Calculated properties

cubic Ir3Co intermetallic [Pm-3m] by PET-OMat-S (machine-learned potential) (remark: without LO-TO splitting) => ω_max(Γ) 180 cm-1
trigonal palladium gold indium antimonide PdAu2InSb [P3m1], lattice fixed to that of PdNi2InSb by PBEsol => lowest optical phonon frequency at Γ (imaginary shown as negative) 100.1 cm-1
rhombohedral PbSnScLiO6 [R3] by HSE06 (remark: doubtful: it includes the strain energy of another functional's geometry) => enthalpy of mixing ΔH_mix from the R3 end members LiScPb2O6 and LiScSn2O6 3.042 meV/atom
monoclinic ordered Hf0.75Ti0.25O2 [C2/m] by PBEsol => static dielectric constant ε_0 80.4
monoclinic Al5GaP5As [Cm], -2% (001) biaxial strain by HISS => calculated minimum direct band gap 2.594 eV
L10 IrTa by PBEsol (remark: without LO-TO splitting) => ω_max(Γ) 179 cm-1
cubic RuSr2BO6 [Fm-3m] by SevenNet-0 (machine-learned potential) (remark: not the ground state) => formation energy -1.70 eV per atom
hexagonal LaFBr2 [P63/mmc] by r2SCAN+D3(BJ) => volume 26.9 A^3/atom
orthorhombic Al3BP3As [Pmm2], +0.75% (001) biaxial strain by optB86b-vdW => E_strain 0.949 meV/atom, average of the two in-plane principal stresses (tension taken as positive) 1.089 GPa
WC-type MoN by vdW-DF2 => lowest optical phonon frequency at Γ (imaginary shown as negative) 417.5 cm-1
trigonal ordered Mg0.5Zn0.5S0.25Se0.75 [P3m1], uniaxial [11-20] strain of -1% by r2SCAN => static dielectric constant ε_0 8.1
monoclinic In6As2PSb3 [C2/m] by PET-MAD-S 1.6 (machine-learned potential) => arithmetic mean of the Voigt and Reuss shear moduli 25.40 GPa, polycrystalline Young's modulus (Hill) 66.46 GPa, highest Γ-point phonon frequency of the simulation cell 198.4 cm-1, enthalpy of mixing ΔH_mix from the R-3m end members In2AsSb and In2PSb 1.114 meV/atom, Hill-averaged Poisson ratio 0.308, polycrystalline longitudinal elastic wave velocity v_l 3.671 km/s
rhombohedral Zn4Mg3S5Se2 [R3m] by PBEsol => volume 21.5 A^3/atom
tetragonal MgAgZn intermetallic [I4mm] by PBEsol => volume 16.5 A^3/atom
trigonal Ge2P2Te5 [P-3m1], lattice fixed to that of Ge2As2Te5 by HSE06 => calculated minimum direct band gap 0.490 eV
tetragonal ordered Mg0.25Hg0.25Zn0.5Se [P-4m2] by HSE06 => theoretical density 5.477 g/cc, average nearest-neighbour interatomic distance 2.517 Å, a-axis length 4.149 Å, c-axis length 11.82 Å, mean Se-site bond distance (CN = 4) 2.549 Å